Calculated properties

Calculations on antipolar orthorhombic (Pbca) Hf0.5Zr0.5O2 with Ge on 6.25% of the cation sites and Ce on 6.25% of the cation sites (stress-free, one quasi-random Hf14Zr14Ge2Ce2O64 cell) with r²SCAN+rVV10 yield an effective coordination number of germanium of 5.8, a mean bond length around Ge of 1.952 Å, an effective coordination number of hafnium of 6.8, a mean bond length around Hf of 2.134 Å, an effective coordination number of zirconium of 6.8 and a mean bond length around Zr of 2.147 Å.